Simulation summary

[HSE06 hybrid DFT] trigonal SrPtTeO₆ (P312), -4.5% biaxial strain in the (0001) plane: calculated minimum direct band gap = 4.655 eV
[HSE06 hybrid DFT] rutile SnO2 (P42/mnm): lattice constant a = 4.755 Å, lattice constant c = 3.188 Å, crystallographic density Dx = 6.942 g/cm^3, nearest-neighbor distance averaged over all atoms = 2.059 Å, mean separation ⟨d⟩ between tin and its 6 closest neighbors = 2.059 Å [measured: a = 4.737, c = 3.186 Å (rutile, 298 K), density = 6.9 g/cm³ (cassiterite, specific gravity)]
[rVV10] tetragonal Hf₂NbSn (P4/mmm): mean atomic volume = 21.4 Å³ per atom
[rMS-RPBEl] orthorhombic BeZnSeTe (Pmm2), +1.5% uniaxial strain along [001]: calculated minimum direct band gap = 1.708 eV
[HSE06 hybrid DFT] trigonal Al₃AsSb₂ (P3m1), at 0.5 GPa: calculated electronic band gap = 1.13 eV
[DFT-LDA] hexagonal SrIr₃B₂ (P6/mmm): mean atomic volume = 13.3 Å³ per atom
[rVV10] SbPTeSe2 (Cm): highest Γ-point phonon frequency of the simulation cell = 307.3 cm⁻¹
[HSE06 hybrid DFT] Ba2ZrSnO6 (P4/mmm): mean atomic volume = 14.4 Å³ per atom
[r2SCAN meta-GGA] trigonal Cd₂Be₂SeTe₃ (P3m1): lowest optical phonon frequency at Γ (imaginary shown as negative) = 29.15 cm⁻¹
[DFT (PBEsol)] diyttrium carbide electride (R-3m), +4.5% shear strain between [11-20] and [1-100]: lowest optical phonon frequency at Γ (imaginary shown as negative) = 134.2 cm⁻¹
[HSE06 hybrid DFT] orthorhombic HgSiS (Pmn2₁) (remark: doubtful: it relaxed to a cell whose proportions differ from the given one's by over 8%): bulk elastic modulus = 17 GPa
[HSE06 hybrid DFT] trigonal Ge₃SeTe₂ (P3m1): calculated minimum direct band gap = 0.986 eV
[DFT (PBEsol)] rhombohedral GaAl₃BAs₅ (R3m): mean atomic volume = 21.0 Å³ per atom
[PET-OMat-S (machine-learned potential)] orthorhombic SnSiC (Imm2), on the lattice of GeSiC (remark: without LO-TO splitting): highest phonon wavenumber at q = 0 (without LO–TO splitting) = 756 cm⁻¹
[DFT (PBEsol)] orthorhombic Ti₂TaSi₃ (Pmmm) (remark: doubtful): Drude ħω_p (rms average over x, y and z) = 6.047 eV
[r2SCAN meta-GGA] tetragonal ZnLaSn (P4/nmm), on the lattice of MgLaSn: ρ × λ parallel to the c axis = 31.21 10⁻¹⁶ Ω m²
[rVV10+SOC] trigonal MoVS₃Te (P3m1): DOS within ~0.2 eV of EF = 0.272 states/eV per atom, largest local magnetic moment (spin contribution) = 0.706 Bohr magnetons, maximum absolute site-resolved orbital moment m_orb = 0.007 Bohr magnetons
[HSE06 hybrid DFT] orthorhombic Y₃Sc₂GaN₆ (Cmmm): crystallographic density Dx = 5.500 g/cm^3, nearest-neighbor distance averaged over all atoms = 2.320 Å, lattice constant a = 4.697 Å, unit-cell edge length b = 14.04 Å, lattice constant c = 4.673 Å, average nearest-neighbor distance at the 6-coordinate Ga site = 2.336 Å
[LC-ωPBE+SOC] monoclinic KTlPdCl₃Br (Pm): Voigt–Reuss–Hill shear modulus = 7.20 GPa, E_Hill = 18.23 GPa, highest Γ-point phonon frequency of the simulation cell = 339.9 cm⁻¹, mixing energy relative to Tl₂PdCl₃Br and K₂PdCl₃Br in the Amm2 structure = 0.595 meV atom⁻¹, Poisson's ratio νH in the Hill approximation = 0.266, longitudinal sound velocity vl (polycrystalline) = 2.381 km s⁻¹
[DFT (PBEsol)] orthorhombic Al₃PAsSb (C222) (remark: without LO-TO splitting): highest phonon wavenumber at q = 0 (without LO–TO splitting) = 402 cm⁻¹
[SCAN] cubic TiNiPtAl (F-43m), at 8 GPa: DOS within ~0.2 eV of EF = 0.723 states/eV per atom, ⟨vF⟩ = 3.372 10⁵ m/s
[WC] Sn2SSe (I41/amd), at 2 GPa (remark: without LO-TO splitting): highest phonon wavenumber at q = 0 (without LO–TO splitting) = 185 cm⁻¹
[r2SCAN meta-GGA] tetragonal BeLiVO₄ (I-4), +2.25% biaxial strain in the (100) plane: strain energy per atom = 4.385 meV atom⁻¹, mean in-plane stress σ∥ (positive = tensile) = 2.793 GPa
[TM] tetragonal mercury gallium selenide (P-42m): ΔHf = -0.47 eV per atom